Simulation summary

We ran DFT-LDA on GaVS₂Se₂ (#115) ((001) biaxial strain, ε∥ = -4.5%, ε⊥ = 0) and found that its D(E) averaged from about 0.2 eV below to about 0.2 eV above EF is 0.467 states/eV per atom, its spin polarization around the Fermi energy is 57.25 % and its highest spin magnetic moment among all atomic sites is 1.205 Bohr magnetons.